DFT results

TiBr2(a) → TiBr(a) + Br(a) on the Si-terminated (111) face of TiSi2, Strukturbericht C54 by rev-vdW-DF2 → Ti-Br distance in the transition state (breaking bond) 3.43 Å, magnitude of the transition state's imaginary frequency (rigid slab) 69 cm-1, net Bader charge on the adsorbate in the transition state 0.20 e, zero-point correction to the forward barrier 0.00 eV